{"compound": "Sr3MgCdSb2Te2", "space_group": "P2/m", "method": "r²SCAN+rVV10", "incompressibility [GPa]": 40}
{"compound": "Sn", "space_group": "I-43m", "method": "r²SCAN+rVV10", "incompressibility [GPa]": 40, "observed": "Sn (β, I41/amd): bulk modulus = 58.2 GPa (293 K)"}
{"compound": "Li3TeF", "space_group": "Pm-3m", "method": "r²SCAN+rVV10", "incompressibility [GPa]": 44}
{"compound": "Mg2Al intermetallic", "space_group": "Fddd", "method": "DFT-r2SCAN", "incompressibility [GPa]": 49}